Calculated properties

According to r²SCAN, GdCuO2 (P63/mmc, #194) ((0001) biaxial strain, ε∥ = -3%, ε⊥ = 0) has a lowest optical phonon at the zone centre (negative if imaginary) of 17.65 cm⁻¹. According to r²SCAN, HfTiV4 (F-43m) has a lowest optical phonon at the zone centre (negative if imaginary) of -151.8 cm⁻¹.